Computed values

## Li3InTe2I2 in R-3m
HSE06 results
calculated energy gap: 0.76 eV

## KNiSe2 in R-3m
r²SCAN results
mass density: 4.76 g cm⁻³
energy relative to competing phases: 116 meV atom⁻¹
crystal binding energy relative to isolated atoms: 3.29 eV/atom
density of states at the Fermi level: 0.55 per eV per atom